Crystal & Method & Remark & Defect segregation energy with respect to bulk CoSi₂ (negative = bound) [eV] \\
\hline
diffusion of the Co self-interstitial along the Σ9 (221)[1-10] symmetric tilt grain boundary in fluorite CoSi2 & GGA-PBEsol & not checked against measurements & -0.05 \\